First-principles data

At the HSE06 ΔSCF on r2SCAN+rVV10 geometries level, a C atom (in a molecule with no bond to the surface; bonded to 2 H, N and C) of intact adsorbed BuNH2 on (OH + H)/Si(100)-(2×1) (one pair per dimer, all OH on one side of the row) (at a coverage of 0.85/nm²) (remark: not checked against measurements; the surface is metastable, as it has a lower form) shows a core-level C 1s binding-energy shift (relative to C bonded to 2 H, N and C in gaseous BuNH2) of -0.83 eV.
At the PBEsol ΔSCF on r2SCAN+rVV10 geometries level, a C atom (in C4H11GaN2; bonded to 2 H and N) of the adsorbed product of the step O-Ga(NMe2)2* + H → O-Ga(NMe2)(NMeCH2)* + H2 (earlier: Ga(NMe2)3 monomer binds at O-H and loses NMe2 as HNMe2) on α-cristobalite SiO2(101) with 4.9 Q³ silanols/nm² (at a coverage of 0.61/nm²) (remark: not checked against measurements; the product may have lower forms) shows a core-level C 1s binding-energy shift (relative to C bonded to 3 H and N in gaseous Ga(NMe2)3) of -0.74 eV.
According to PBEsol ΔSCF on r2SCAN+rVV10 geometries, a C atom (in a molecule with no bond to the surface; bonded to 3 H and C; one of 2 alike) of intact adsorbed SiMe3(NEt2) on (0001) surface of ruthenium with every fcc hollow occupied by one hydrogen atom (at a coverage of 0.99/nm²) (remark: not checked against measurements; at best metastable, as a reacted form is lower) has a core-level C 1s binding-energy shift (relative to C bonded to 3 H and C in gaseous SiMe3(NEt2), after adding the adsorbate-free surface's work function) of -1.07 eV.
According to PBEsol ΔSCF on r2SCAN+rVV10 geometries, a C atom (in a molecule with no bond to the surface; bonded to 3 H and C; one of 2 alike) of intact adsorbed 3-hexyne on α-Al2O3 (0001) (hydroxylated, bridging OH: 15.3 nm⁻²) (at a coverage of 0.73/nm²) (remark: not checked against measurements) has a core-level C 1s binding-energy shift (relative to C bonded to 3 H and C in gaseous hexyne) of -1.00 eV.
According to r2SCAN ΔSCF on r2SCAN+rVV10 geometries, a C atom (bonded to H, O and 2 C) of intact adsorbed iPrOH on hydroxylated monoclinic HfO2(001), with 7.6 bridging OH per nm² (coverage 0.95 per nm²) (remark: not checked against measurements) has a core-level C 1s binding-energy shift (relative to C bonded to H, O and 2 C in gaseous iPrOH) of -0.16 eV, an initial-state part of the C 1s shift (relative to C bonded to H, O and 2 C in gaseous iPrOH) of 1.03 eV and a final-state (screening) part of the C 1s shift (relative to C bonded to H, O and 2 C in gaseous iPrOH) of -1.19 eV.
According to HSE06 ΔSCF on r2SCAN geometries, a complex of a C-on-Si antisite defect and Mg incorporated on the Si sublattice in 4H-carborundum (4H polytype, charge -2, on the Si site with 4 C at 1.88 to 1.89 Å, atom: C with 3 Si at 1.80 to 1.81 Å and 1 Mg at 2.08 Å, 2.1 Å from the defect) (remark: such values missed their lab check) has a core-level C 1s binding-energy shift (relative to the same site in the perfect crystal) of -2.06 eV and a core-level C 1s binding-energy shift (relative to the mean over C's sites in the perfect crystal) of -2.09 eV.
At the PBEsol ΔSCF on HSE06 geometries level, a C atom (bonded to 4 Si at 1.86 to 2.03 Å; 2.9 Å from the defect's centre; 1.0 Å into the 4H-SiC from the interface) at interstitial H (charge -1; 1.2 Å into the amorphous SiO2 from the interface) in a stack of SiO2/4H-SiC(1-100) stack (remark: atoms' shifts narrowly missed their lab check; one small model of the interface; its carriers may lie in a trap of the stack's own; atoms move off their sites; the H stays a proton, with its electrons on the stack's own atoms) shows a core-level C 1s binding-energy shift (relative to the mean line inside the 4H-SiC without the defect) of -0.59 eV, an initial-state part of the C 1s shift (relative to the mean line inside the 4H-SiC without the defect) of -0.63 eV and a final-state (screening) part of the C 1s shift (relative to the mean line inside the 4H-SiC without the defect) of 0.04 eV.
According to PBEsol ΔSCF on r2SCAN+rVV10 geometries, a C atom (bonded to 3 H and C; 1.8 Å above the adsorbate-free surface's top heavy atom) of intact adsorbed Ti(OiPr)4 on clean β-Si3N4(0001) slab (at a coverage of 0.67/nm²) (remark: not checked against measurements; the surface is metastable, as it has a lower form) has a core-level C 1s binding-energy shift (relative to C bonded to 3 H and C in gaseous Ti(OiPr)4) of 0.56 eV.